Calculations on the (2-1-12) surface of BaSiTeO6 [P312] with r2SCAN+rVV10 yield an E_surf of 1.00 J/m².
With DFT (r2SCAN), we obtain for NdCo9Ga4 [I4/mcm] an E_form of -0.17 eV atom⁻¹.
Calculations on Cs3HSe2O8 phase III with DFT (r2SCAN) yield a theoretical bandgap energy of 4.83 eV.
With r2SCAN+rVV10, we obtain for trigonal Cd5TeS4 [P3m1, #156] a shear modulus μ of 15 GPa and a modulus of elasticity in tension of 41.2 GPa.
Calculations on a (001)-oriented surface of orthorhombic YCo3 [Cmcm, #63] with DFT (r2SCAN) yield a WF of 2.77 eV.
Calculations on Mg2PN3 [Cmc21] with DFT (r2SCAN) yield an E_form of -1.12 eV atom⁻¹.
Calculations on monoclinic Ti4Sn [P2_1/m, #11] with DFT (r2SCAN) yield a mass density of 5.69 g/cm3, an E_hull (compound itself excluded from the hull) of 4 meV per atom, a cohesive energy of 4.67 eV atom⁻¹ and a N(E_F) of 0.69 per eV per atom.
With DFT (r2SCAN), we obtain for trigonal ZrNb2C3 [P-3m1, #164] a mass density of 7.34 g/cm3, an E_hull (compound itself excluded from the hull) of 5 meV per atom, a cohesive energy of 7.68 eV atom⁻¹ and a N(E_F) of 0.27 per eV per atom.